Task: estimate the r²SCAN result for ScAl3C3 in P63/mmc (+2.25% biaxial strain in the (0001) plane, other dimensions held).
Answer: mean distance to the nearest neighbour 2.090 Å, shortest distance from C to its first shell of neighbours 1.975 Å and longest distance from C to its first shell of neighbours 2.097 Å

Q: What does GGA-PBE give for Fe₂PtNi in Cmmm (uniaxial strain ∥ [001]: -3%, transverse dimensions constant)?
A: The mean distance to the nearest neighbour is 2.567 Å, the shortest distance from Ni to its first shell of neighbours is 2.567 Å and the longest distance from Ni to its first shell of neighbours is 2.603 Å.

Q: What does DFT-LDA give for LiLaBi₂O₇ in I4̄m2 (at the lattice parameters of LiLaNb₂O₇)?
A: The mean distance to the nearest neighbour is 2.085 Å and the mean distance from the Bi site to its 5 nearest neighbours is 2.031 Å.

Task: estimate the r²SCAN result for Sn₄S₅Se₂Te in Cm (+2.25% (001) biaxial strain, out-of-plane dimension fixed).
Answer: mean distance to the nearest neighbour 2.650 Å, shortest distance from Sn to its first shell of neighbours 2.586 Å and longest distance from Sn to its first shell of neighbours 2.910 Å

Task: estimate the r²SCAN result for Ag2La2Si3O10 in I4/mmm (on the lattice of Na2La2Si3O10).
Answer: mean distance to the nearest neighbour 1.893 Å and mean distance from the Ag site to its 5 nearest neighbours 2.499 Å

Task: estimate the GGA-PBE result for a two-dimensional structure of ZnSc₂S₄.
Answer: mean distance to the nearest neighbour 2.397 Å, height between the outermost atoms 9.458 Å, lattice constant a 3.880 Å and mean distance from the Sc site to its first shell of neighbours 2.551 Å

Task: estimate the GGA-PBE result for CdZn₂S₃ in Imm2 (+1% (100) biaxial strain, out-of-plane dimension fixed).
Answer: mean distance to the nearest neighbour 2.407 Å, shortest distance from S to its first shell of neighbours 2.374 Å and longest distance from S to its first shell of neighbours 2.582 Å

Q: What does GGA-PBEsol give for TlGaPAs in R3m (at the lattice parameters of InGaPAs)?
A: The mean distance to the nearest neighbour is 2.415 Å and the mean distance from the Tl site to its 4 nearest neighbours is 2.565 Å.

Task: estimate the GGA-PBE result for BaCo₂Bi₂O in P4/mmm (-2.25% (001) biaxial strain, out-of-plane dimension fixed).
Answer: mean distance to the nearest neighbour 2.489 Å, shortest distance from Co to its first shell of neighbours 1.874 Å and longest distance from Co to its first shell of neighbours 1.874 Å

Q: What does GGA-PBEsol give for Na2LiS3 in Amm2 (+2% biaxial strain in the (001) plane, other dimensions held)?
A: The mean distance to the nearest neighbour is 2.467 Å, the shortest distance from S to its first shell of neighbours is 2.140 Å and the longest distance from S to its first shell of neighbours is 2.156 Å.

Task: estimate the GGA-PBEsol result for Cr₄MoCAs₄ in P3m1 (at the lattice parameters of W₄MoCAs₄).
Answer: mean distance to the nearest neighbour 2.401 Å and mean distance from the Cr site to its first shell of neighbours 2.500 Å

Q: What does rev-vdW-DF2 give for CuGeO2 in Cmc21 (on the lattice of SnGeO2)?
A: The mean distance to the nearest neighbour is 1.911 Å and the mean distance from the Cu site to its 4 nearest neighbours is 2.193 Å.

Task: estimate the GGA-PBE result for MgInAlO₄ in R3m (uniaxial strain ∥ [11̄00]: +2%, transverse dimensions constant).
Answer: mean distance to the nearest neighbour 1.969 Å, shortest distance from O to its first shell of neighbours 1.874 Å and longest distance from O to its first shell of neighbours 2.227 Å

Q: What does GGA-PBEsol give for Pb₃ZrTi₂O₉ in Pmm2 (+1% (001) biaxial strain, out-of-plane dimension fixed)?
A: The mean distance to the nearest neighbour is 2.022 Å, the shortest distance from Ti to its first shell of neighbours is 1.750 Å and the longest distance from Ti to its first shell of neighbours is 2.033 Å.

Task: estimate the GGA-PBEsol result for InAlN₂ in P3m1 (uniaxial strain ∥ [0001]: +1.5%, transverse dimensions constant).
Answer: mean distance to the nearest neighbour 1.965 Å, shortest distance from In to its first shell of neighbours 2.106 Å and longest distance from In to its first shell of neighbours 2.197 Å

Task: estimate the GGA-PBEsol result for Zr₂CuSe₄ in Fd3̄m (+1% (110) biaxial strain, out-of-plane dimension fixed).
Answer: mean distance to the nearest neighbour 2.466 Å, shortest distance from Se to its first shell of neighbours 2.371 Å and longest distance from Se to its first shell of neighbours 2.371 Å